| Crystal | Space group | Method | Width of hyperbolic range [eV] | Mean interband ε2 from 800 to 2500 nm |
|---|---|---|---|---|
| hexagonal YPt3Ga2 | P6_3/mmc, No. 194 | DFT-r2SCAN | 0.00 | 37 |